Simulation summary

compound; symmetry; system; experimental value; functional; remark; result
WHfLi2O6; P4/m, #83; -; -; DFT-PBEsol; doubtful; direction-averaged hole mass mh (harmonic mean) 0.539 mₑ
TiSiC2; P3m1; at 9 GPa; -; DFT-PBEsol; doubtful; direction-averaged hole mass mh (harmonic mean) 0.710 mₑ
Ti2PbCaO6; I4mm, #107; -; -; PBE+U; -; direction-averaged hole mass mh (harmonic mean) 0.819 mₑ
Al2S3; Cc, #9; in the Ga2S3 lattice; -; PBE+D3(BJ); -; direction-averaged hole mass mh (harmonic mean) 1.448 mₑ
S; P3_221, #154; at 3 gigapascals; -; DFT (LDA); -; direction-averaged hole mass mh (harmonic mean) 0.339 mₑ
wurtzite SiC; -; uniaxial ε_[11-20] = -2.25%, ε⊥ = 0; unstrained SiC (α, hexagonal, P63mc): hole mass = 1 m_e; GFN1-xTB (tight binding); -; "direction-averaged hole mass mh (harmonic mean) 1.065 mₑ; energy difference ΔE with respect to the unstrained lattice 7.305 meV atom⁻¹; uniaxial normal stress (compression negative) -9.329 GPa"
beta-CuCl; -; uniaxial [1-100] strain of -1.6%; unstrained CuCl (F-43m): hole mass = 2.01 m_e (from emission band temperature shift, exciton-electron collision emission); DFT (LDA); -; direction-averaged hole mass mh (harmonic mean) 0.716 mₑ
HfSiO4; F-43m, #216; in the GeSiO4 lattice; -; PBE+rVV10L; doubtful; direction-averaged hole mass mh (harmonic mean) 2.117 mₑ
GeSe2; Ibam, #72; -; -; DFT (LDA); -; direction-averaged hole mass mh (harmonic mean) 1.442 mₑ
Zr3Si3N8; R-3m, #166; in the Ge3Si3N8 lattice; -; DFT-PBE; -; direction-averaged hole mass mh (harmonic mean) 0.543 mₑ
In3ScN4; Cm, #8; +2.4% (001) biaxial strain; -; DFT-PBE; doubtful; direction-averaged hole mass mh (harmonic mean) 0.328 mₑ
AlGa3O6; Cm; +2% biaxial strain in the (010) plane, other dimensions held; -; DFT-PBEsol; -; "direction-averaged hole mass mh (harmonic mean) 3.557 mₑ; energy difference ΔE with respect to the unstrained lattice 9.430 meV atom⁻¹; mean biaxial stress (tension positive) 8.004 GPa"